{"compound": "Ta2C (tantalum carbide)", "space_group": "R-3m", "measured": "Ta2C (phase not stated): density 15.1 g/cm³ (298 K, specific gravity relative to water)", "method": "GGA-PBEsol", "lattice constant a [Å]": 3.095, "lattice constant c [Å]": 14.86, "density [g/cm³]": 15.11, "mean distance to the nearest neighbour [Å]": 2.165, "shortest distance between two atoms [Å]": 2.165}